DFT results

Crystal, Symmetry, Method, Result
calcium cerium oxide CaCe2O4, "Fd-3m, cubic", WC, magnetic moment 0.29 μB/atom
SiGe10C3, Imm2, GGA-PBEsol, formation energy 0.60 eV/atom
iridium iron bismuth oxide IrFeBi2O8, "Cmmm, orthorhombic", GGA-PBEsol, magnetic moment 0.27 μB/atom
barium aluminum hafnium oxide BaAl2HfO6, "R32, rhombohedral", MACE-MPA-0 (machine-learned potential), volume 11.2 Å³/atom